monoclinic PtP2S6 (space group C2, No. 5)
functional: r²SCAN+rVV10
rms displacement of Pt along the a axis at 298 K: 0.072 Å
Pt rms displacement from equilibrium along b, ⟨u_b²⟩^(1/2), at 298 K: 0.073 Å
u_rms,∥c(Pt, 298 K): 0.096 Å
rms displacement of P along the a axis at 298 K: 0.081 Å
P rms displacement from equilibrium along b, ⟨u_b²⟩^(1/2), at 298 K: 0.082 Å
u_rms,∥c(P, 298 K): 0.100 Å